Within PBEsol ΔSCF on r²SCAN+rVV10 geometries, a Hf atom (in a molecule with no bond to the surface; bonded to 3 N and 5 C) of intact adsorbed HfCp(NMe2)3 on α-cristobalite SiO2(101) with 4.9 single silanols per nm² (coverage 0.61 per nm²) (remark: its lab check passed, but had no case like this; its calibration, in a metal, may not carry over; less sure for a transition metal in a compound) is found to have a Hf 4f7/2 core-electron binding energy (CEBE) from the adsorbate-free substrate's vacuum level on a scale anchored to one measured line of 20.93 eV.
Within r²SCAN ΔSCF on r²SCAN+rVV10 geometries, a surface N atom (bonded to 3 Si, and to Hf of the adsorbate; 1.4 Å below the adsorbate-free surface's top heavy atom) beside intact adsorbed HfI4 on amorphous Si$_{3}$N$_{4}$ surface with 4.3 NH$_{2}$ and 4.3 NH groups per nm² (adsorbate coverage of 0.86 per nm²) (remark: its lab check passed, but had no case like this; one small patch, and a learned potential made the glass; the surface is metastable, as it has a lower form; at best metastable, as a reacted form is lower) is found to have a N 1s core-electron binding energy (CEBE) from the adsorbate-free substrate's vacuum level on a scale anchored to one measured line of 402.05 eV, a N 1s relative binding energy (substrate line set to zero) of 1.03 eV, a N 1s initial-state shift vs. the substrate line of 1.50 eV and a final-state relaxation term in BE(N 1s) − BE(substrate N 1s) of -0.47 eV.
a 5-atom Zn cluster on monolayer WSe2 (lowest flat-lying form) was studied in r²SCAN+rVV10, where its minimum Zn–Zn distance within the cluster equals 2.55 angstrom, its closest contact with a surface Se atom equals 3.06 angstrom, its Σq_Bader over the cluster atoms equals 0.34 e, its cluster net spin magnetic moment from Hirshfeld analysis equals 0.0 Bohr magnetons and its cluster/support interaction energy with the isolated cluster kept at its adsorbed geometry (positive for attraction) equals 1.54 eV.
Within RPBE//r²SCAN+rVV10, the reaction Al* + Hhfac(g) → Al(hfac)* + H* (on O) at a top Al atom (originally bonded to 3 O) on bare α-Al2O3(0001) (1.37 nm² cell) (remark: not checked against measurements) is found to have a ΔE of ligand uptake of -1.60 eV.
Within r²SCAN+rVV10, AlMe2Cl adsorbed on hydroxylated wurtzite ZnO(0001), with 5.6 bridging OH per nm² (undissociated, 0.92 molecules/nm²) (remark: not checked against measurements; the slab has an unscreened polarization field; at best metastable, as a reacted form is lower in r2SCAN+rVV10; a bond of the surface opens) is found to have an adsorption energy relative to half a free dimethylaluminium chloride molecule, [AlMe2Cl]2 of -2.47 eV.
the elementary step Ru(CH$_{2}$C(CH)CH$_{2}$)(CO)$_{3}$* → Ru(CO)$_{3}$* + CH$_{2}$C(CH)CH$_{2}$* over the Ru(10$\bar{1}$1) slab was studied in RPBE//rev-vdW-DF2 (remark: only an estimate, as no saddle converged), where its E$_{a}$ from the adsorbed reactant equals 0.46 eV.
Within rev-vdW-DF2, an adlayer of Cp on Mo/N-terminated β-Mo2N(001) (slab cell with a surface area of 1.62 nm²) (remark: not checked against measurements) is found to have a mean energy of formation per adsorbate from CH$_{4}$(g) and H$_{2}$(g) at 0.6 per nm² of 3.81 eV, a mean energy of formation per adsorbate from CH$_{4}$(g) and H$_{2}$(g) at 1.2 per nm² of 3.83 eV, a mean energy of formation per adsorbate from CH$_{4}$(g) and H$_{2}$(g) at 1.9 per nm² of 3.84 eV, a mean energy of formation per adsorbate from CH$_{4}$(g) and H$_{2}$(g) at 2.5 per nm² of 4.01 eV, a mean energy of formation per adsorbate from CH$_{4}$(g) and H$_{2}$(g) at 3.1 per nm² of 4.15 eV and a mean energy of formation per adsorbate from CH$_{4}$(g) and H$_{2}$(g) at 3.7 per nm² of 4.27 eV.
N$_{2}$* → 2 N* on F-precovered Ir(211) (11.0 F/nm²) (slab cell with a surface area of 1.09 nm²) was studied in RPBE//rev-vdW-DF2 (remark: the layer rearranges into a higher form than its reference, and a lower one may exist; the barrier may be too high, as the path starts above the reactants' lowest state; the reactant is unbound in this method, so this means little), where its E$_{a}$ from the adsorbed reactant equals 2.61 eV.
Within scalar-relativistic r²SCAN, the B–C pair (neutral atoms, isolated) (lowest of the calculated electronic states) is found to have a HOMO energy at 1.2 Å of -6.51 eV.
Within ωB97M-V//ωB97X-D3(BJ), gaseous Ta(CF3)F4 (name: tetrafluoro(trifluoromethyl)tantalum) is found to have a F 2p AO contribution to the ionized MO (vertical ionization) of 47 %, a C 2p AO contribution to the ionized MO (vertical ionization) of 21 %, a Ta 5d AO contribution to the ionized MO (vertical ionization) of 13 %, a C 2s AO contribution to the ionized MO (vertical ionization) of 11 %, a portion of the vertically ionised orbital falling outside the shells occupied in the free atoms of 5 % and a r$_{rms}$ of the orbital vacated on vertical ionisation of 1.6 angstrom.
The reaction Si-O + HF → Si-F + H-O of one molecule with one Si-O bond in amorphous SiO_x (x = 1.5) in a supercell of composition Si$_{44}$O$_{66}$ (3 typical bonds, averaged) was studied in r²SCAN on r²SCAN+rVV10 geometries (remark: barely checked against measurements; the glass is a bond-switching model; probably about 0.2 eV too low, to judge by coupled cluster on molecules), where its saddle-point energy (isolated molecule + pristine glass taken as zero) equals 1.16 eV and its barrier height from the molecule's lowest-energy configuration adjacent to the bond equals 1.52 eV.
Within scalar-relativistic ωB97M-V, the Ca–Re pair (neutral atoms, isolated) (lowest-lying state found, measured from the free-atom dissociation limit) (remark: not checked against measurements) is found to have a V(r = 0.7 Å) of 634.6 eV, a V(r = 0.8 Å) of 375.2 eV and a V(r = 0.9 Å) of 226.9 eV.
Within rev-vdW-DF2, Ti adsorbed on free-standing monolayer 1T-ZrS$_{2}$ (remark: such values missed their lab check) is found to have an acceptor ionization energy (−/0) of 1.08 eV, a (−/0) charge transition level below the CBM of 0.06 eV, a (0/-1) transition level referenced to vacuum of -5.51 eV, a (2−/−) charge transition level above the VBM of 1.41 eV, a (2−/−) charge transition level below the CBM of -0.28 eV and a (-1/-2) transition level referenced to vacuum of -5.18 eV.
AlN(10-10), with one F on each top Al and one H on each top N, after replacing 3.2 N per nm² by 3 F each (0.93 nm² slab cell) was studied in RPBE//r²SCAN+rVV10 (remark: a rebuilt layer, which a real surface needn't reach), where its ΔV$_{vac}$ relative to the unmodified surface, referenced to the bulk-like potential in the slab interior equals 1.11 eV.
Within r²SCAN+rVV10, the etch step HF(g) → F (on 3 Mo) + H (on 3 Mo) (HF breaking its H-F bond) on clean Mo(110) surface (1.12 nm² slab cell) is found to have a r(F-H) at the TS, bond broken of 1.16 angstrom and a lower bound on the imaginary frequency of the first-order saddle point of 1004 cm⁻¹.
F on O's site next to N on O's site in InGaZnO4 [P2/m] (Ga and Zn ordered in rows, charge 0, C1 symmetry, local vibrational mode: the only one) was studied in r²SCAN (remark: its lab check passed, but had no case like this), where its isotopic shift in harmonic frequency on replacing the defect's ¹⁴N with ¹⁵N equals -19.5 cm⁻¹.